First-principles data

## zirconium iridium silicide (Zr2IrSi2) (space group C2/m, #12)
r2SCAN results
density of states at the Fermi level with spin-orbit coupling: 0.45 per eV per atom
E_coh (SOC): 6.44 eV atom⁻¹